Simulation summary

La$_{2}$Pt$_{2}$Pd$_{4}$B (I4/mmm), biaxial ε$_{∥}$ = +2%, (001) plane by DFT (r2SCAN) -> strain normal to the (001) plane -2.480 %
GeSi$_{5}$ (C222) by rSCAN -> mean electron effective mass 0.33 electron masses